First-principles data

We ran DFT-r2SCAN on a vacancy on the O sublattice in quartz-type germania (ground-state configuration in each charge state) (remark: not checked against measurements) and found that its E(0/2+) - E_VBM is 1.64 eV, its pressure derivative of the (+2/0) level position above the valence-band maximum is 13 meV/GPa and its pressure derivative of the (+2/0) level depth below the conduction-band minimum is 28 meV/GPa.

We ran DFT-r2SCAN on a Zn atom (bonded to 4 O; 3.43 Å from the defect) at interstitial H (charge -1; as H on metal; nearest metals Ga at 1.5 Å, Zn at 2.7 Å, Ga at 2.8 Å, Ga at 3.0 Å and In at 3.0 Å) in amorphous InGaZnO4 with a low mass density of 5.24 g cm⁻³ (remark: not checked against measurements; a learned potential made the glass; usually not the lowest form at this charge; without the cell's charged background, about 0.2 eV higher per unit of positive charge; with the core hole its sign may differ) and found that its initial-state ΔBE(Zn 1s) vs. the Zn mean in the defect-free film is 0.04 eV and its initial-state Zn 1s core-level binding energy shift relative to the same atom in the defect-free structure is -0.12 eV.

When MeNH2 adsorbed on bare α-Al2O3(0001) (coverage 0.73 × 10¹⁴ cm⁻², molecular state) is calculated with rev-vdW-DF2//r²SCAN+rVV10, the adsorbate binding energy E_b (more negative = stronger binding) is -1.89 eV.

We ran HSE06 at r²SCAN's lattice on C on O's site next to In on Hf's site in monoclinic HfO2 [P21/c] (charge +3, at a 3-fold site of O, C1 symmetry, local vibrational mode: the 3rd highest of 3) (remark: its lab check passed, but had no case like this; the structure may be metastable in r2SCAN) and found that its ν_harm is 930 cm-1.